formula	space group	system	method	computed energy band gap [eV]
AgScCs₂H₆	No. 225	-	HSE	3.4
SnMnTl₄F₁₂	No. 166	external pressure of 6 GPa	LDA	1.6
Hf4MoWPb2	P4/mmm	-	HSE	0.0
Ni₉GeSb₂	No. 123	under uniaxial strain of -1% in the [001] direction	HSE	0.0